Compound; Method; Remark; Result
amorphous (Nb₂O₅)₀.₂₆₇(La₂O₃)₀.₂₆(ZrO₂)₀.₄₇₃; r2SCAN+rVV10; "a learned potential made the glass; this method failed its lab check; its conductivities tend to be low"; Allen-Feldman thermal conductivity (600 K) 0.914 W/(m K)
melt-quenched amorphous Si–B–N (60 at.% Si, 27 at.% B and 13 at.% N, density 2.103 g/cm³); r2SCAN+rVV10; "a learned potential made the glass; this method failed its lab check; its conductivities tend to be low"; "Allen-Feldman thermal conductivity (100 K) 0.390 W/(m K); Allen-Feldman thermal conductivity (150 K) 0.533 W/(m K); Allen-Feldman thermal conductivity (200 K) 0.618 W/(m K); Allen-Feldman thermal conductivity (250 K) 0.670 W/(m K); Allen-Feldman thermal conductivity (400 K) 0.740 W/(m K); Allen-Feldman thermal conductivity (500 K) 0.760 W/(m K)"
melt-quenched amorphous Ge₀.₁₈Sb₀.₃₄Te₀.₂₃Se₀.₂₅; r2SCAN+rVV10; "a learned potential made the glass; this method failed its lab check; its conductivities tend to be low"; "Allen-Feldman thermal conductivity (100 K) 0.149 W/(m K); Allen-Feldman thermal conductivity (150 K) 0.156 W/(m K); Allen-Feldman thermal conductivity (200 K) 0.158 W/(m K); Allen-Feldman thermal conductivity (250 K) 0.160 W/(m K); Allen-Feldman thermal conductivity (400 K) 0.161 W/(m K); Allen-Feldman thermal conductivity (500 K) 0.161 W/(m K)"
melt-quenched amorphous Si₀.₆₂Al₀.₂B₀.₁₂P₀.₀₆O₁.₈₇; r2SCAN+rVV10; "a learned potential made the glass; this method failed its lab check; its conductivities tend to be low"; "Allen-Feldman thermal conductivity (100 K) 0.432 W/(m K); Allen-Feldman thermal conductivity (150 K) 0.603 W/(m K); Allen-Feldman thermal conductivity (200 K) 0.723 W/(m K); Allen-Feldman thermal conductivity (250 K) 0.810 W/(m K); Allen-Feldman thermal conductivity (400 K) 0.967 W/(m K); Allen-Feldman thermal conductivity (500 K) 1.02 W/(m K)"
amorphous As28S51Se21; r2SCAN+rVV10; "a learned potential made the glass; this method failed its lab check; its conductivities tend to be low"; Allen-Feldman thermal conductivity (600 K) 0.151 W/(m K)
melt-quenched amorphous Al₀.₇₃La₀.₁₆Ti₀.₁₁O₁.₅₅₅; r2SCAN+rVV10; "a learned potential made the glass; this method failed its lab check; its conductivities tend to be low"; Allen-Feldman thermal conductivity (600 K) 1.37 W/(m K)
melt-quenched amorphous Hf₀.₇₄Ge₀.₂₆O₂; r2SCAN+rVV10; "a learned potential made the glass; this method failed its lab check; its conductivities tend to be low"; Allen-Feldman thermal conductivity (600 K) 0.908 W/(m K)
melt-quenched amorphous In₀.₁₅Te₀.₀₈Se₀.₇₇; r2SCAN+rVV10; "a learned potential made the glass; this method failed its lab check; its conductivities tend to be low"; "Allen-Feldman thermal conductivity (100 K) 0.133 W/(m K); Allen-Feldman thermal conductivity (150 K) 0.140 W/(m K); Allen-Feldman thermal conductivity (200 K) 0.142 W/(m K); Allen-Feldman thermal conductivity (250 K) 0.143 W/(m K); Allen-Feldman thermal conductivity (400 K) 0.145 W/(m K); Allen-Feldman thermal conductivity (500 K) 0.145 W/(m K)"